Calculated properties

Bi₂InO₄F in C2/m, +1.6% (001) biaxial strain | PBEsol | median photon energy of the optical transitions: 5.981 eV | E_strained − E_unstrained: 3.283 meV per atom | mean biaxial stress (tension positive): 2.764 GPa
LaSeH in P6̄m2, at the lattice parameters of LuSeH | SCAN | median photon energy of the optical transitions: 5.986 eV
GeCl₃ in R3̄, at 1 GPa | rev-vdW-DF2 | median photon energy of the optical transitions: 8.063 eV
Ga₂SeSTe in Cc, [010], [001] shear strain component = +3% | LDA | median photon energy of the optical transitions: 4.607 eV
SeO₂ in Pmc2₁, -1.5% (100) biaxial strain | r2SCAN+D4 | median photon energy of the optical transitions: 7.505 eV
cubic KCdF₃ in Pm3̄m | G0W0+BSE | median photon energy of the optical transitions: 13.28 eV
Bi2Te3 in P21/m | optPBE-vdW | median photon energy of the optical transitions: 2.141 eV
CN₆O in Pnma | rev-vdW-DF2 | median photon energy of the optical transitions: 6.123 eV